Task: estimate the PET-OMat-S (machine-learned potential) result for Mo4Nb3Ni (P4/mmm).
Answer: elastic modulus C44 47.23 GPa, isotropic Poisson ratio (VRH) 0.365, v_L (polycrystal) 5.627 km s⁻¹, polycrystalline transverse sound velocity 2.595 km s⁻¹ and Debye temperature (elastic) 344.9 K

Task: estimate the PET-OMat-S (machine-learned potential) result for Cd4Se3Te (Pmm2).
Answer: formation enthalpy -0.6 eV per atom

Q: What does optB88-vdW give for ZrV4Mo (F-43m) (remark: doubtful: the average over energy may be far from the value at the Fermi level itself, and can even change the other way)?
A: The near-Fermi-level density of states (DOS, window half-width ≈ 0.2 eV) is 1.449 states/eV per atom.

Task: estimate the MGGAC result for Pt2Co5NiGe4 (Fmm2).
Answer: near-Fermi-level density of states (DOS, window half-width ≈ 0.4 eV) 0.380 states/eV per atom, spin polarization P close to the Fermi level -31.43 % and max. atomic spin moment m_s 1.619 μB